Calculated properties

Cs2HfI2Br4 (I4/mmm); r2SCAN+rVV10; V/N 37.8 A^3/atom
Pb$_{9}$O$_{4}$Br$_{10}$ (No. 85); r2SCAN shifted to the HSE06 gap + spin-orbit coupling; refractive index perpendicular to the c axis at 589 nm 2.54; refractive index along the c axis at 589 nm 2.44
Cr3Ti2O12 (Pbcn); r2SCAN+U; magnetic moment per atom 0.00 μ_B/atom
SbS$_{2}$H (No. 62); r2SCAN+rVV10; m$_{e}$*[010] 0.20 m_e; electron effective mass m$_{e}$* along the c direction 0.54 m_e; electron mass parallel to the a-axis 1.1 m_e
Ag$_{3}$AsO$_{4}$ (No. 15); r2SCAN; B/G 5.42; speed of longitudinal sound waves 3.77 km/s; transverse speed of sound 1.45 km/s; mean sound velocity v$_{m}$ 1.64 km/s; θ$_{D}$ 200 K; minimum lattice thermal conductivity κ$_{min}$ 0.62 W/mK
BaAgTeSe3 (P21/m); r2SCAN+rVV10; 5p orbital population per Te atom (occupied states) 3.5; 4p orbital population per Se atom (occupied states) 4.8; mean energy of the filled selenium 4p states measured from the Fermi level -2.78 eV
Cu$_{3}$GdBa$_{2}$O$_{7}$ (No. 47); r2SCAN; average Ba Bader charge 1.56 e; average Gd Bader charge 2.16 e; average Cu Bader charge 1.11 e; average O Bader charge -1.23 e
PdCd$_{3}$Ca$_{3}$O$_{8}$ (No. 166); HSE06; calculated minimum direct band gap 3.59 eV; calculated band gap with SOC 3.08 eV
Sn$_{8}$RhY$_{4}$ (No. 25); r2SCAN; 5p orbital population per Sn atom (occupied states) 2.7; mean energy of the filled tin 5p states measured from the Fermi level -2.71 eV
Rb$_{4}$GeBr$_{6}$ (No. 167); HSE06; calculated minimum direct band gap 4.46 eV; calculated band gap with SOC 4.36 eV
AlBaH$_{4}$I (No. 12); r2SCAN; V/N 20.2 A^3/atom
HoMn2Si2 (#139); r2SCAN; optical absorption per unit volume of a small spherical particle in water between 400 and 700 nm 15 μm²/μm³; optical absorption per unit volume of a small spherical particle in water between 700 and 1350 nm 5.2 μm²/μm³
SnRb$_{4}$SiSe$_{6}$ (No. 1); r2SCAN+rVV10; heat of formation -1.10 eV per atom
Ga$_{3}$RhNi$_{2}$ (No. 123); r2SCAN; lightness (L*) 73; color coordinate a* -1; CIELAB b* 4; metric chroma C*$_{ab}$ 4
Sc3HfZr (C2/m); r2SCAN; optical reflectivity R at 450 nm 53 %; optical reflectivity R at 550 nm 55 %; optical reflectivity R at 633 nm 55 %; optical reflectivity R at 650 nm 55 %
PdCaP$_{2}$O$_{7}$ (No. 74); r2SCAN; single-crystal elastic constant C11 97.8 GPa; single-crystal elastic constant C12 46.1 GPa; single-crystal elastic constant C13 43.4 GPa; single-crystal elastic constant C22 147 GPa; single-crystal elastic constant C23 65.2 GPa; single-crystal elastic constant C33 210 GPa